DFT results

* Mg₂BeCdS₄ [No. 160], point defect In_Cd (site 1 of 2), 1 of 6 replaced: DFT (r2SCAN) ΔE_sub 1.34 eV
* Sr₂Sn₂Bi [No. 65], (110) surface, film 8.7 angstroms in thickness: r2SCAN+SOC workfunction 3.22 eV
* YCuOSe [No. 129]: DFT (PBEsol) average electron effective mass 0.23 m_0
* KTl₂Br₃ [No. 12], point defect Te_Br (site 2 of 2), 1 of 15 replaced: DFT (PBEsol) calculated maximum bandgap in the neighbourhood of the Fermi energy 1.932 eV, calculated electronic gap between occupied and empty levels 0.148 eV
* Zn2SiO4 [I-42d], As substituting for Si, 1 in 6: DFT (r2SCAN) lattice parameter along the a axis 7.059 Å, c-axis lattice parameter 6.494 Å, average distance from the dopant site to its 4 nearest neighbors 1.748 Å, atomic volume change ΔΩ/Ω0 2.151 %
* Sr₃Ta₂O₈ [No. 166], point defect v_O[0] (2-fold site), vs. pure elements, 52 atoms/cell: GAM (remark: doubtful: it includes the strain energy of another functional's geometry) ΔEf 5.34 eV
* V₃W [No. 123], point defect Mo_W, 1 of 8 replaced: DFT (PBEsol) density of states N(E) averaged over approximately EF ± 0.4 eV 1.313 states/eV per atom
* Cs₂AlH₄F [No. 123]: hybrid DFT (HSE06) calculated energy band gap 2.80 eV
* Fr₂KAlCl₆ [No. 225], point defect Cs_K, 1 of 4 replaced: DFT (PBEsol) ΔE_sub 0.37 eV
* Sn₄PtSe₁₀ [No. 164]: mBEEF calculated maximum bandgap in the neighbourhood of the Fermi energy 0.318 eV, calculated electronic gap between occupied and empty levels 0.318 eV
* TiTaCo2 [P4/mmm], (110) surface, 8.0 Å film: DFT (LDA) density of states N(E) averaged over approximately EF ± 0.2 eV 0.892 states/eV per atom
* HfZrS₂Se₂ [No. 11], 2D sheet, 2-layer slab: HSE06+D3 average nearest-neighbour interatomic distance 2.578 Å, distance between the outermost atomic planes 9.455 Å, mean layer spacing 6.271 Å